Calculated properties

## Ru4FeGa5 (space group P4/mmm)
HSE03 results
calculated band gap: 0.0 eV

## IrSb2 (space group P21/c), (001) surface, 12.2 Å film
SCAN results
work function: 4.7 eV

## Sr2Pt3ZnGe4 (space group C222)
DFT-PBEsol results
density of states within about 0.4 eV of the Fermi level: 0.420 states/eV per atom

## MgZn2WN4 (space group I-42m), Au substitutional on Mg, site fraction 1/5
PBEsol+U results
net spin moment of the cell: 0.998 μB
largest spin moment on one atom: 0.301 μB

## La3Pt4Zn4 (space group C2/m)
hybrid DFT (HSE06) results
density of states within about 0.4 eV of the Fermi level: 0.431 states/eV per atom

## Zr3S2Se4 (space group C2/m), 2D sheet, 1L nanosheet
vdW-DF results
remark: doubtful: it includes the strain energy of another functional's geometry
formation energy: -1.5 eV per atom

## Cd3HgSe2Te2 (space group Pm), neutral Te vacancy (next to 3 Cd and 1 Hg), simulation box of 32 atoms
DFT (r2SCAN) results
mean outward shift of the defect site's first shell of neighbours: -0.413 Å
largest shift of a host atom: 2.535 Å

## InAl3AsSb3 (space group Amm2), neutral Al on the In site, 32-site supercell, all Δμ = 0 relative to the elemental phases
PET-MAD-S 1.6 (machine-learned potential) results
formation energy: -0.2 eV

## CrNi3Mo4B4 (space group Aem2)
DFT (r2SCAN) results
mean distance from Ni to its 4 nearest neighbours: 2.190 Å

## CaNbO3 (space group Pnma), (001) surface, 10.9 Å film
mBEEF results
work function: 2.9 eV

## Cd5Zn3S8 (space group P3m1), Ag substitutional on Cd (site 2 of 5), site fraction 1/15
optB88-vdW results
remark: doubtful: it includes the strain energy of another functional's geometry
substitution energy: 1.9 eV

## Nb2Mo2S7Se (space group Pm), neutral S vacancy (site 1 of 7), 24-site supercell, all Δμ = 0 relative to the elemental phases
PET-OMAD-S (machine-learned potential) results
remark: doubtful: it includes the strain energy of another functional's geometry
formation energy: 3.0 eV

## bcc strontium, (111)-oriented surface, film 5.4 angstroms in thickness
DFT (r2SCAN) results
mean distance to the nearest neighbour: 3.897 Å
distance between the film's outermost nuclei: 3.866 Å
shortest distance between two atoms: 3.866 Å

## V5W3 (space group Cmmm)
DFT-PBEsol results
calculated band gap: 0.0 eV

## RuCo4Ni (space group Amm2)
DFT-PBEsol results
formation energy: 0.1 eV per atom

## BaNi2Si (space group R-3m), (11-20)-oriented surface, film 12.0 angstroms in thickness
N12 results
work function: 2.3 eV

## iron tetraboride (FeB4) (space group P63/mmc), (10-10)-oriented surface, film 9.9 angstroms in thickness
DFT (r2SCAN) results
calculated band gap: 0.0 eV
measured: bulk FeB4 (phase not stated): band gap = 0 eV (a metal, no gap)

## Sc3MoO6 (space group R-3), La substituting for Sc, 1 in 12
DFT-PBEsol results
substitution energy: 0.9 eV

## stannite Cu2HgGeS4 (space group I-42m), P substitutional on Hg, site fraction 1/4
DFT (LDA) results
remark: doubtful
net spin moment of the cell: 0.179 μB
largest spin moment on one atom: 0.089 μB

## Hf2NiSi2 (space group P4/mbm), (100) surface, 6.1 Å film
mBEEF results
ionization potential: 4.1 eV

## BeZnS2 (space group Pmc21)
HSEsol results
calculated smallest direct gap: 4.334 eV
hole mass (harmonic mean over directions): 0.568 m_e

## orthorhombic ruthenium diboride, Ca substitutional on Ru, site fraction 1/8
DFT (LDA) results
density of states within about 0.4 eV of the Fermi level: 0.290 states/eV per atom

## cupric molybdate (CuMoO4) (space group C2/c)
DFT (r2SCAN) results
net magnetic moment: 0.2 μB per atom

## Ti4CoAg (space group P4/mmm)
EAM (force field) results
bulk modulus: 108 GPa

## Zr4NiS8 (space group C2/m), (100)-oriented surface, film 4.2 angstroms in thickness
PBEsol+DMFT results
largest lasting moment of a d shell in the paramagnet: 0.208 μB
largest instantaneous moment of a d shell: 0.966 μB
mass enhancement of the quasiparticles: 1.111

## MoCu5 (space group P4/mmm), (110) surface, 5.4 Å film
DFT (r2SCAN) results
work function: 4.5 eV

## Sc5Sn2Sb (space group I4/mcm), neutral Sb on the Sc site (14-fold site), 32-site supercell, all Δμ = 0 relative to the elemental phases
DFT-PBEsol results
formation energy: 1.7 eV

## MgCdTe2 (space group Cm)
DFT-PBEsol results
formation energy: -0.6 eV per atom

## MgLaPd4In2 (space group R-3m)
DFT-PBEsol results
formation energy: -0.7 eV per atom

## Ti6MoCo5 (space group Immm)
EAM (force field) results
volume: 15 Å³ per atom

## W7Ni6 (space group R-3m)
PET-OMat-S (machine-learned potential) results
bulk modulus: 256 GPa

## AlInSe2 (space group Cm)
r²SCAN+D3(BJ) results
bulk modulus: 28 GPa